First-principles data

1. La$_4$N$_2$S$_3$(1 0 0) surface (Pnnm, orthorhombic), 13.6 Å film: HSE03 (remark: doubtful: the cells may differ in a second way, such as a distortion that only some of them made, so their differences needn't come from the stated change) electron affinity (EA) 2.43 eV
2. titanium dioxide(0 1 0) surface (Pnma, orthorhombic), 7.5 Å film: HSE06 electron affinity (EA) 3.91 eV [experiment: TiO2 (phase not stated): electron affinity = 4.1 eV (from conduction band minimum versus vacuum)]
3. monoclinic indium germanate(1 1 0) surface, 10.6 Å film: HSE06 electron affinity (EA) 5.46 eV
4. hydrophilite (calcium chloride), (0 0 1) facet, 6.2 Å film: r²SCAN electron affinity (EA) 1.37 eV
5. Mg$_2$AsCl(11$\bar{2}$0) surface (R3m, rhombohedral), 10.9 Å film: PBEsol electron affinity (EA) 3.81 eV
6. ordered AlSe$_{0.5}$S$_{0.5}$, nanosheet: PBEsol (remark: doubtful) electron affinity (EA) 4.10 eV
7. CuPt-ordered InGaP2 (R3m), (11-20) surface, 4.1 Å film: PBEsol electron affinity (EA) 3.59 eV
8. hafnium oxide(1 0 1) surface (P4$_2$/nmc, tetragonal), 11.7 Å film: rSCAN electron affinity (EA) 2.44 eV [experiment: HfO2 (phase not stated): electron affinity = 2.5 eV]
9. GeSe2 (I-42d), (110) surface, 12.8 Å film: HSE06 electron affinity (EA) 4.42 eV
10. BiTaO4 (I41/amd), (110) surface, 10.5 Å film: PBE electron affinity (EA) 4.23 eV
11. calcium orthostannate(1 0 0) surface (Pbam, orthorhombic), 8.6 Å film: LDA electron affinity (EA) 4.02 eV
12. ordered W$_{0.5}$Mo$_{0.5}$O$_2$ (Cm, monoclinic), nanosheet, 1 layer: PBE electron affinity (EA) 5.40 eV